r2SCAN predicts that AlCaSiN$_{3}$ [Pc, #7] has an energy of formation of -1.47 eV per atom.
PBE gives Ca9Ag [Cmcm] a volume of 39.0 Å³ per atom.
r2SCAN gives α-MgLiP a volume of 17.9 Å³ per atom.
r²SCAN+rVV10 predicts that Be$_{4}$Zr$_{3}$As [R$\bar{3}$m, #166] has a bulk modulus of 127 GPa.
r2SCAN gives Mn$_{4}$Cr$_{2}$Li$_{7}$P$_{6}$ [P1, #1] a volume of 15.5 Å³ per atom.
r2SCAN gives Ba3Ta5O15 [P4/mbm] a density of 8.13 g/cm³, an energy above competing phases of -5 meV/atom, a cohesive energy of 7.11 eV/atom and a states at Fermi level of 0.10 per eV per atom.
r2SCAN gives HgGd$_{3}$B [Pm$\bar{3}$m, #221] an energy of formation of -0.18 eV per atom.
r2SCAN gives Pa3NiAs6 [P4/nmm] a density of 9.82 g/cm³, an energy above competing phases of 22 meV/atom, a cohesive energy of 5.09 eV/atom and a states at Fermi level of 0.48 per eV per atom.